{"formula": "cubic CsRbCu2H4", "sg": "#216", "xc": "r2SCAN-L", "V/N [A^3/atom]": 15.4}